First-principles data

According to MS-B86bl, the (110) surface of AgInSn₂ (P4/mmm) (slab thickness = 7.0 Å) (remark: doubtful: it includes the strain energy of another functional's geometry) has an E_surf of 0.37 J/m².
At the HSE06 level, Li_{Hg} in ordered Cd₀.₂₅Hg₀.₂₅Zn₀.₅Te (Amm2) (site fraction 1/4) shows a calculated widest DOS gap near the Fermi level EF of 1.480 eV and a calculated HOMO-LUMO gap of 0.000 eV.
At the HSE06 level, neutral Sc_{Rh} in Sc₂Rh₆B (Fm3̄m) (calculated in a cell of 36 atoms) shows an average DOS within approximately ±0.4 eV of the Fermi level of 0.490 states/eV per atom.
According to HISS, the (100) surface of ZrIn₂Al (I4/mmm) (slab thickness = 10.3 Å) has a calculated bandgap energy of 0.00 eV.
According to r2SCANh, CdI2-type nickel dioxide has a calculated widest DOS gap near the Fermi level EF of 2.269 eV and a calculated HOMO-LUMO gap of 2.269 eV.
According to r²SCAN, neutral Bᵢ in Ba₂Pd₆BSb (C2/m) (pure-element reservoirs, 30-atom supercell) has a defect formation enthalpy ΔHf of 0.75 eV.
At the r²SCAN level, the (001) surface of Fe₄Pt₃Pd₂ (C2/m) (slab thickness = 15.3 Å) shows a net magnetization of 1.66 μ_B/atom.
According to SevenNet-l3i5 (machine-learned potential), the (010) surface of ordered Sb₂Se₁.₅Te₁.₅ (Immm) (slab thickness = 9.1 Å) has an E_surf of 0.09 J/m².
At the LDA level, Ga substituting for Al (site 2 of 3) in FeAl6 (Cmcm) (1 in 24) (remark: doubtful: it includes the strain energy of another functional's geometry) shows a substitutional energy of 0.14 eV.
According to r2SCAN+D3(BJ), a freestanding sheet of 1T-titanium disulfide (2L) has a conduction band minimum below the vacuum level of 5.82 eV.
At the r2SCAN+SOC level, neutral N_{C} (site 1 of 2) in ordered Hf₀.₅Ti₃.₅CN (Pmm2) (calculated in a cell of 36 atoms) shows an average DOS within approximately ±0.4 eV of the Fermi level of 0.520 states/eV per atom.
At the r²SCAN level, Sb_{As} in Sc₄GeAsTe₂ (P2/m) (site fraction 1/4) shows a cell length a of 6.973 Å, a unit cell dimension b of 4.021 Å, a c lattice constant of 7.089 Å, an average nearest-neighbor distance at the 6-coordinate dopant site of 2.862 Å and a relative change in volume per atom of 1.493 %.